Computed values

Calculations on scandium niobate (space group C2/m) with DFT-PBEsol (remark: without LO-TO splitting) yield an ω$_{max}$(Γ) of 854 cm⁻¹.

Calculations on CdSiN$_2$ (space group I$\bar{4}$2d) (pressure: 15 GPa) with DFT-HSE06 yield a calculated E$_g$ of 3.44 eV.